Simulation summary

formula & space group & case & method & calculated E_gap [eV] \\
\hline
SnGe2SeTe2 & P3m1 & - & rSCAN & 0.66 \\
cubic Na2S & - & (111) slab, d_slab = 15.1 Å & DFT-r2SCAN & 2.99 \\